Computed values

| compound | space group | case | functional | K$_0$ [GPa] | lab value |
|---|---|---|---|---|---|
| Nb2NiPtGe2 | Pmc21 | 1 + 1 superlattice | PET-OMat-S (machine-learned potential) | 193 | - |
| CaLaCu2Si2Ge2 | Cm | 2 + 2 superlattice | PET-OMat-S (machine-learned potential) | 77 | - |
| Au$_4$In$_4$BiSb | #164 | 1 + 1 superlattice | PET-MAD-S 1.6 (machine-learned potential) | 67 | - |
| CeCuSi | P63/mmc | - | PBEsol | 96 | - |
| rock-salt InAs | Fm-3m | - | vdW-DF-cx | 68 | bulk modulus 40.6 GPa (rock-salt, high-pressure phase, extrapolated to zero pressure, EDXD) |
| tetragonal Pt$_2$Si | - | - | PBEsol | 231 | - |
| La4Se3S3 | P-1 | 2 + 2 superlattice | PET-OMat-S (machine-learned potential) | 55 | - |
| NaLaNiCuAs$_2$ | #156 | 1 + 1 superlattice | SevenNet-l3i5 (machine-learned potential) | 44 | - |
| AlB2-type YB$_2$ | - | - | HSE06 | 172 | - |
| Zr$_6$PtPd | #200 | - | PET-OMat-S (machine-learned potential) | 116 | - |
| Co3Cu | Imm2 | - | EAM (force field) | 172 | - |
| YLuLa$_6$O$_2$ | #51 | 2 + 2 superlattice | SevenNet-l3i5 (machine-learned potential) | 54 | - |
| Sc$_4$CuAuZnAl | #160 | 1 + 1 superlattice | MACE-MPA-0 (machine-learned potential) | 76 | - |
| In$_2$NbVO$_8$ | #12 | 2 + 2 superlattice | PET-OMAD-S (machine-learned potential) | 73 | - |
| CrWB$_8$ | #31 | 2 + 2 superlattice | PET-OMat-S (machine-learned potential) | 259 | - |
| AgRuRh2Co2 | Pmm2 | 1 + 1 superlattice | PET-OMat-S (machine-learned potential) | 139 | - |
| NbSeS | #160 | 1 + 1 superlattice | HSE06+D3(BJ) | 62 | - |
| MoWPt$_2$Pd$_2$ | #25 | 1 + 1 superlattice | MACE-MPA-0 (machine-learned potential) | 270 | - |
| Co$_2$ZnSi | #123 | - | PET-OMat-S (machine-learned potential) | 180 | - |
| YHf$_2$C$_3$ | #164 | - | PET-OMat-S (machine-learned potential) | 188 | - |
| TiRhNi$_4$ | #216 | - | r²SCAN | 229 | - |
| Zr$_4$Co$_3$Ga | #123 | - | MACE-MPA-0 (machine-learned potential) | 122 | - |
| Sc$_2$InAlN$_4$ | #6 | - | PBEsol | 143 | - |
| Zr$_2$TaAu | #123 | - | EAM (force field) | 129 | - |